DFT-PBEsol gives Li2AgSn in F-43m (remark: not checked against measurements) a squared Drude plasma energy of 43.5 eV².
RPBE gives tetragonal CaPd₂P₂ in I4/mmm (remark: not checked against measurements) a squared Drude plasma energy (along a) of 18.0 eV² and a squared Drude plasma energy (along c) of 34.7 eV².
r²SCAN with spin–orbit coupling gives tetragonal CuAuSn in I4/mmm (remark: not checked against measurements) a squared Drude plasma energy (along a) of 60.8 eV² and a squared Drude plasma energy (along c) of 30.6 eV².
DFT (r2SCAN) gives B2 RuGa in Pm3̄m (remark: not checked against measurements) a squared Drude plasma energy of 57.9 eV².
DFT (r2SCAN) predicts that LiIrIn2 in Fm-3m (remark: not checked against measurements) has a squared Drude plasma energy of 49.8 eV².
DFT (r2SCAN) predicts that rhombohedral Mg₂Ni₃P in R3̄m (remark: not checked against measurements) has a squared Drude plasma energy (along a) of 13.5 eV² and a squared Drude plasma energy (along c) of 49.5 eV².
DFT (r2SCAN) predicts that bcc molybdenum (remark: not checked against measurements) has a squared Drude plasma energy of 75.1 eV².
DFT-PBEsol gives MgCu₂ Laves phase (remark: not checked against measurements) a squared Drude plasma energy of 56.2 eV².